Computed values

According to rev-vdW-DF2, the reaction Ti(CH3)2Cp2* → Ti(CH3)Cp2* + CH3* on Si-terminated C54-TiSi2(111) precovered with 3.9 N(CH3)2 per nm² (1.82 nm² cell) (remark: the search may have missed a lower arrangement of the layer) has a transition-state Ti–C bond length for the bond being broken of 2.58 Å, an imaginary frequency of the transition state (magnitude, rigid slab) of 487 1/cm, a net Bader charge of the adsorbate at the transition state of -0.16 e and a ΔE_ZPE‡ for the forward reaction of -0.01 eV.